## tetragonal CoSrSi₆ (space group P4/mmm)
DFT (LDA) results
formation enthalpy: -0.28 eV per atom

## orthorhombic Nb₂Zr₂CO₃ (space group Cmmm)
hybrid DFT (HSE06) results
D(E) averaged from about 0.2 eV below to about 0.2 eV above EF: 0.298 states/eV per atom

## orthorhombic RuZr₂Si₂ (space group Immm), under uniaxial strain of +1% in the [001] direction
PET-OMat-S (machine-learned potential) results
remark: without LO-TO splitting
maximum zone-center phonon frequency (no LO-TO splitting): 425 cm-1

## tetragonal HgZn₃Ti₄ (space group I4/mmm)
MACE-MPA-0 (machine-learned potential) results
GH: 51.93 GPa
isotropic Young's modulus in the Voigt–Reuss–Hill (VRH) scheme: 135.7 GPa
elastic constant C11: 161.0 GPa
elastic constant C12: 83.35 GPa
elastic constant C13: 103.5 GPa
elastic constant C33: 152.8 GPa

## monoclinic Zr₂S₃Se (space group Pm)
HSE06+D3(BJ) results
formation enthalpy: -1.59 eV per atom

## Sn2S3Se (space group P-1), +1.6% biaxial strain in the (100) plane, other dimensions held
r2SCAN-L results
computed bandgap energy: 1.02 eV

## Sc2Ga (space group I4/mmm)
SCAN results
D(E) averaged from about 0.2 eV below to about 0.2 eV above EF: 0.941 states/eV per atom
mean Fermi speed: 2.553 10⁵ m/s

## orthorhombic ZrHfFe₂Mn₂Si₄ (space group C222), +5.4% [010]/[001] shear strain
hybrid DFT (HSE06) results
D(E) averaged from about 0.2 eV below to about 0.2 eV above EF: 0.283 states/eV per atom
spin polarization near EF: -15.19 %
maximum site-projected spin moment: 3.583 μB
strain-induced change in total energy: 12.47 meV/atom
tangential stress: 4.913 GPa

## monoclinic Cd₂Mg₂STe₃ (space group Cm), (001) biaxial strain, ε = -2.4%
PET-MAD-S 1.6 (machine-learned potential) results
strain-induced change in total energy: 6.052 meV/atom
direction-averaged in-plane stress σip (positive for tension): -1.296 GPa

## rhombohedral Cd₂YSbO₆ (space group R3)
DFT-PBEsol results
atomic volume: 13.1 Å³ per atom

## tetragonal Zr₂HfSiO₈ (space group P-42m), at the lattice parameters of HfZr₂TiO₈
hybrid DFT (HSE06) results
computed bandgap energy: 5.36 eV

## rhombohedral YInTe₂ (space group R3m), at the lattice parameters of InBiTe₂
DFT-PBEsol results
lowest optical phonon frequency at Γ (imaginary shown as negative): 55.67 cm-1